We ran r²SCAN+rVV10 on a surface Co atom (bonded to 9 Co, and to Cl of the adsorbate; 0.1 Å above the adsorbate-free surface's top heavy atom; one of 10 alike) beside reacted GeCl4 (split into Ge (on Co) and 4 × Cl (on Co)) on Co(0001) (clean surface) (coverage 1.19 per nm²) (remark: other products may be lower) and found that its shortest bond length Co-Co is 2.39 Å, its longest bond length Co-Co is 2.49 Å and its bond length Co-Cl (to the adsorbate) is 2.34 Å.